Calculated properties

Within HISS, a Sb_{N} center in wurtzite aluminum nitride in #186 (total spin moment of 0 μB in the 0 charge state and 1 μB in the -1 charge state) (remark: from an extrapolated curve; such values missed their lab check) is found to have a ΔE_rel at q = -1, initial geometry q = 0 of 1.29 eV and a Huang–Rhys factor S for relaxation in charge state -1 from the geometry of charge state 0 of 25.
a single interstitial Na atom in a-Cu50Zr50 (optimized from starting points in the largest free-volume pockets, avg. over sites) was studied in PBEsol on r²SCAN geometries (remark: the same calculation in r2SCAN missed its lab check; a learned potential made the glass; single hops understate the barrier to diffusion), where its minimum single-hop barrier equals 1.09 eV.
A Zn atom (bonded to 4 O; 2.97 Å from the defect) at an O vacancy (charge +2; the missing O was bonded to 2 In and 2 Zn; nearest metals In at 2.4 Å, In at 2.7 Å, Zn at 2.7 Å, Zn at 2.7 Å and Zn at 2.7 Å) in amorphous In-Zn oxide (In:Zn = 1:1) was studied in HSE06 on r²SCAN geometries (remark: such values missed their lab check; a learned potential made the glass), where its ⁶⁷Zn NQCC (C_Q) equals 23.5 MHz.
a single Co adatom at an A step (with a square microfacet) of Pd(111) was studied in transition-state theory on RPBE with PBEsol's prefactor (remark: the same calculation in r2SCAN+rVV10 missed its lab check on barriers; the adatom is metastable, as it's lower once it enters or rearranges the surface; the slab's magnetism may be an artefact), where its periphery-diffusion hopping rate per path along the foot of the step at 25 °C equals 3600 s⁻¹, its periphery-diffusion hopping rate per path along the foot of the step at 100 °C equals 250000 s⁻¹, its periphery-diffusion hopping rate per path along the foot of the step at 250 °C equals 3.2e+07 s⁻¹ and its periphery-diffusion hopping rate per path along the foot of the step at 400 °C equals 4.6e+08 s⁻¹.
An O atom (of a hydroxyl; neighbours Ga at 1.85 Å (which has 4 O), Zn at 2.00 Å (4 O); H at 0.974 Å; 0.97 Å from the defect) at interstitial H (charge +1; as a hydroxyl; nearest metals Ga at 2.4 Å, Zn at 2.5 Å, Ga at 3.2 Å, Ga at 3.3 Å and In at 3.4 Å) in a-InGaZnO4 cooled at a rate of 270 × 10¹² K/s was studied in r²SCAN with a full core hole (remark: such values missed their lab check; a learned potential made the glass), where its oxygen K-edge absorption threshold shift ΔE relative to the same atom in the absence of the defect equals 2.63 eV and its O K-edge XAS spectral centroid relative to that of the same atom in the absence of the defect equals 0.90 eV.
Within DLPNO-CCSD(T)/CBS//B3LYP-D4 plus ωB97M-V/SMD solvation, the formation of SiH(OH)(GeH3)(ONH2) and GeH4 from NH2OH and SiH(OH)(GeH3)2 in aqueous solution (1 M undissociated species in pure water, implicit solvent only) (remark: checked against only a few measurements) is found to have a change in Gibbs energy on reaction at 25 °C of -81.7 kJ/mol.
indium gallium oxide (amorphous, 2 In per 1 Ga) (free of defects) was studied in LAK on r²SCAN geometries (remark: such values missed their lab check, which had only other elements; a learned potential made the glass), where its per-sample mean magnitude of the ¹¹⁵In nuclear quadrupole coupling constant C_Q, averaged across 8 quenched samples equals 202 MHz, its ¹¹⁵In ⟨abs(C_Q)⟩ (min over 8 quenched cells) equals 188 MHz, its average magnitude of the ¹¹⁵In quadrupole coupling constant C_Q, highest of 8 melt-quenched structures equals 215 MHz and its 1σ variation of the mean ¹¹⁵In C_Q magnitude across 8 quenched samples equals 10 MHz.
a short-circuited Ru(0001)/Hf0.5Zr0.5O2(111)/Ru(0001) capacitor with a polar Pca2_1 film (6 cation planes thick, ordered alloy, hcp Ru strained to fit the film, abrupt single-domain model, polarization counted from cubic fluorite, with V in place of all the outermost cations and 1/2 O added for each outermost cation at its top interface) was studied in r²SCAN+rVV10 (remark: not checked against measurements; sensitive to spin), where its up-minus-down polarization difference in n-type SBH, averaged over both electrodes equals 0.20 eV.
Within RPBE//r²SCAN+rVV10, the reaction 1/2 F2(g) → F(surface) on iridium (100) surface, bare before adsorption, with 3.4 × 10¹⁴ F atoms/cm² adsorbed (1.18 nm² surface cell) (remark: r2SCAN+rVV10 missed its lab check) is found to have an average reaction energy from zero to this coverage of -2.38 eV and a mean reaction energy between 0.9 nm⁻² and this coverage of -2.39 eV.
Within TASK, H interstitial near the Si(001) interface with Si2N2O (Δz = 2.7 Å into Si from interface 1, 1 N bonded in the +1 state, 1 Si in the -1 state) (remark: one site in one model; shallow levels aren't counted; its depth differs with its charge) is found to have an equilibrium charge state at EF = E_VBM of Si of 1 e and a stable charge q with the Fermi energy at the bottom of the Si conduction band of -1 e.
Within LDA, (Hf, C)-codoped AlN in the layered hexagonal structure (buckling fixed at zero, 2.08% cation and 2.08% anion substitution, respectively) (zero stress, one Al47HfCN47 special quasirandom structure (SQS)) (remark: not checked against measurements) is found to have an a of 3.287 angstrom and a c of 4.127 angstrom.
Within RPBE//rev-vdW-DF2, the reaction ScCp2Cl* → Sc(cyclo[CCHCHCHCH])CpCl* + H* on Al/Sc-terminated Al3Sc(111) precovered with 10.3 H per nm² (2.03 nm² cell) (remark: any barrier to entering the layer is left out) is found to have a TS energy vs. gas-phase reactant of 1.73 eV.
SiH3Cl* → SiH2Cl* + H* on a CoSi(100) slab (Co/Si-terminated) with a preadsorbed EtCp coverage of 1.9 nm⁻² (surface cell area 1.56 nm²) was studied in harmonic transition-state theory on RPBE//rev-vdW-DF2, where its 300 °C reverse rate constant per site at unit coverages, log10(k/s⁻¹) equals 9.5 and its log10 of the reactive sticking probability at 300 °C, assuming no blocking by the layer equals -1.2.
Within r²SCAN with HSE06 band edges, a B_{Ga} center in luzonite-type Ga3AlAs4 (ordered compound, μi set to the pure elements) (remark: not checked against measurements) is found to have an energy of defect formation with the Fermi level at the gap centre of 1.75 eV and a lowest-formation-energy charge state at midgap of 0.00 e.
Within harmonic transition-state theory on optB88-vdW//rev-vdW-DF2, the surface reaction O2(ads) → 2 O(ads) on O-precovered tetragonal WSi2(112) (Si termination, 12.9 O/nm²) (surface cell area 1.24 nm²) (remark: the same calculation in rev-vdW-DF2 missed its lab check on clean surfaces' barriers; the surface itself rearranges; the layer rearranges into a higher form than its reference, and a lower one may exist; may include a further rebuilding of the surface) is found to have a 300 °C reverse rate constant per site at unit coverages, log10(k/s⁻¹) of -28.7.
A C atom (bonded to H, O and 2 C) of intact adsorbed iPrOH on anatase TiO2(101) fluorinated to 5.2 terminal and 5.2 bridging F per nm² (surface coverage 0.86 nm⁻²) was studied in r²SCAN ΔSCF on r²SCAN+rVV10 geometries (remark: not checked against measurements), where its ΔEB(C 1s) relative to C(H, O, 2 C) in gaseous iPrOH equals 0.59 eV, its initial-state part of the C 1s shift (relative to C bonded to H, O and 2 C in gaseous iPrOH) equals 1.95 eV and its final-state (screening) part of the C 1s shift (relative to C bonded to H, O and 2 C in gaseous iPrOH) equals -1.36 eV.